HfTaPt6 (space group No. 194) by r2SCAN -> resistivity–mean free path product 29.0 10⁻¹⁶ Ω m², resistivity times electron mean free path along the axis where the product is smallest 23.5 10⁻¹⁶ Ω m², ρ0λ along the worst transport axis 54.1 10⁻¹⁶ Ω m², charge-current spin polarization Pj (majority spin positive) 0.00 %
ZrNiIn (space group No. 189) by r2SCAN -> resistivity–mean free path product 28.2 10⁻¹⁶ Ω m², resistivity times electron mean free path along the axis where the product is smallest 9.9 10⁻¹⁶ Ω m², ρ0λ along the worst transport axis 360.2 10⁻¹⁶ Ω m², charge-current spin polarization Pj (majority spin positive) 0.00 %